HSE06-D3(BJ)//r2SCAN+rVV10 with a CCSD(T) cluster correction predicts that the etch step (*Si)2(*SiF)Si• + SF6(g) → (*Si)2(*SiF)SiF + SF5(g) (the dangling bond taking F from SF6) on Si(100)-(2×1), with one F on each dimer atom (1.18 nm² cell) (remark: this method missed its lab check on barriers; its electronic state is in doubt; semilocal DFT tends to lower or remove radicals' barriers) has a reverse activation barrier relative to the adsorbed products of 2.17 eV.